First-principles data

1. SnO2 (P42/mnm) with Ti on 3.12% of the Sn sites (8.6×10²⁰ cm⁻³), periodic array of neutral dopants, at the undoped r2SCAN lattice, no spin-orbit coupling: DFT (r2SCAN) (remark: not checked against measurements) mean energy of the lowest Ti d level in the conduction band (above the valence band edge) 2.92 eV, bottom of the lowest Ti d level in the conduction band (above the valence band edge) 2.84 eV, top of the lowest Ti d level in the conduction band (above the valence band edge) 3.06 eV, filling of the lowest Ti d level in the conduction band 0.0 %, share on Ti of the lowest Ti d level in the conduction band 79 %
2. cubic ZnS [F-43m], non-dissociated 60° dislocation, Burgers vector 1/2⟨110⟩, line along ⟨110⟩, glide plane (111), core structure: glide set, with a 5/7 ring and a single period, dipole array with cores 19 Å apart: dielectric-dependent r2SCAN hybrid on r2SCAN geometries (remark: the same calculation in HSE06 missed its lab check) E_HOMO − E_VBM(bulk) over both dislocation cores, with bulk Eg = 3.95 eV 1.54 eV, lowest unoccupied level relative to the bulk VBM (over both cores, bulk band gap 3.95 eV) 3.17 eV
3. NaCl-type GaN with Y substituting 25% of the cations, fully relaxed Ga36Y12N48 supercell, one special quasi-random structure: HSE06 on r2SCAN+rVV10 geometries (remark: the same calculation in r2SCAN+rVV10 missed its lab check) ΔE relative to wurtzite 573.0 meV per formula unit
4. cubic Rh [Fm-3m], unsupported (100) film with a thickness of 1.14 nm, made, 6-layer slab: PBEsol on rescaled r2SCAN geometries DOS at EF 1.28 states/(eV atom)
5. amorphous InGaZnO4 of low density (5.24 g/cm³), O atom (bonded to 3 In and 1 Ga; to 2 In and 1 Ga without the defect; 3.25 Å from the defect) at an O vacancy (charge +2; the missing O was bonded to 1 In, 1 Ga and 1 Zn; nearest metals In at 2.2 Å, Zn at 2.7 Å, Ga at 2.8 Å, Zn at 3.0 Å and Zn at 3.2 Å): DFT (r2SCAN) (remark: such values missed their lab check; a learned potential made the glass) ¹⁷O QCC (C_Q) 1.58 MHz, ηQ 0.45
6. am-In2O3, O atom (neighbours In at 2.13 Å (which has 6 O), In at 2.15 Å (5 O), In at 2.18 Å (6 O), In at 2.43 Å (5 O); 3.04 Å from the defect) at an O vacancy (charge +2; the missing O was bonded to 3 In; nearest metals In at 2.1 Å, In at 2.5 Å, In at 3.3 Å, In at 3.4 Å and In at 3.5 Å): DFT (r2SCAN) (remark: such values missed their lab check; a learned potential made the glass; includes a lasting rearrangement of the glass; the sign means little, as η is near 1) ¹⁷O QCC (C_Q) -1.77 MHz, ηQ 0.98
7. elementary step Ir(acac)2* + H* → Ir(acac)* + acacH* over Ir(111), Hacac: acetylacetone (enol), acac: acetylacetonate: rev-vdW-DF2 (remark: the saddle is only one stage's, and another may be higher; the barrier may be too low, as DFT didn't follow the whole path; DFT didn't follow the whole path) Ir-O separation at the saddle point for the dissociating bond 2.69 angstrom, length of the forming O-H bond in the transition state 1.00 angstrom, TS imaginary mode frequency with a frozen slab (absolute value) 34 cm-1, q_Bader(ads) at the TS -0.18 e, ZPE(TS) − ZPE(reactant state) 0.01 eV
8. B2 AgLa, after r2SCAN structural relaxation: DFT (r2SCAN) (remark: the lattice has imaginary phonons at 295 K in one or more functionals) ρλ at constant λ 12.2 ×10⁻¹⁶ Ω m²